First-principles data

compound	space group	case	method	result
trigonal ordered In0.5Al0.5As0.5Sb0.5	P3m1, no. 156	neutral V_In center (next to 4 As), vs. pure elements, 36 atoms/cell	r2SCAN	defect formation enthalpy ΔHf 3.35 eV
trigonal C2Si(11-20) surface	P3m1, no. 156	5.9 Å thick film	LDA	ionization potential 5.37 eV